DFT (PBE) predicts that Al4 Cd1 Cu1 O8 [F-43m, no. 216] (remark: doubtful: it includes the strain energy of another functional's geometry) has an excess enthalpy over a mechanical mixture of Fd-3m CuAl2O4 and Fd-3m CdAl2O4 of 15.77 meV/atom.